Computed values

formula & symmetry & system & functional & remark & result \\
\hline
Rb6Mn2ZrO2F10 & #139 & - & r²SCAN+U+rVV10 & - & shear elastic modulus 24 GPa; elastic modulus (E) 62 GPa \\
MgZr2N3 & #164 & - & r²SCAN+rVV10 & - & enthalpy of formation -1.78 eV atom⁻¹ \\
Zn4SnP4 & #115 & - & DFT (r2SCAN) & - & magnetic moment per atom 0.00 Bohr magnetons per atom \\
Cd2Si3Se7S & Cm & - & DFT (r2SCAN) & - & enthalpy of formation -0.60 eV atom⁻¹ \\
(B3P4H16)(BF4) & #8 & (1 0 0) facet & r²SCAN+rVV10 & - & surface formation energy 0.11 J/m2 \\
TbInF4 & #8 & - & DFT (r2SCAN) & - & ΔE vs. competing phases 125 meV per atom \\
LiTaO2 & P63/mmc & - & DFT (r2SCAN) & - & density ρ 9.63 g/cm^3; ΔE vs. competing phases -28 meV per atom; cohesive energy 6.39 eV atom⁻¹ \\
SiP & R-3c & carriers: electrons & HSE06 with spin-orbit coupling where it matters, over all directions & - & CBM effective mass 0.37 mₑ \\
Hf3CS2 & #194 & - & DFT (r2SCAN) & - & magnetic moment per atom 0.00 Bohr magnetons per atom \\
Sm3VO7 & #14 & - & DFT (r2SCAN) & 4f moments left out & magnetic moment per atom 0.00 Bohr magnetons per atom \\
MnTiGeO5 & #2 & - & r²SCAN+U & - & mean atomic volume 12.1 Å³/atom \\
(3 1 0) Sc3AlN surface & #221 & - & DFT (r2SCAN) & - & surface formation energy 1.85 J/m2 \\
CdZnSb2 & #29 & temperature: 600, bands: hse06, carriers: electrons, doping: 19 & strained cells' levels (r²SCAN, without spin-orbit coupling) & - & deformation potential Ξ of the conduction band 2.1 eV \\
ErHg2In & #225 & - & DFT (LDA) & 4f moments left out & magnetic moment per atom 0.00 Bohr magnetons per atom \\
NaBa2SrTi2Ta2O12 & #166 & - & DFT (r2SCAN) & - & incompressibility 181 GPa \\
Hf3Bi & P42/n & - & r²SCAN+rVV10 & - & magnetic moment per atom 0.00 Bohr magnetons per atom \\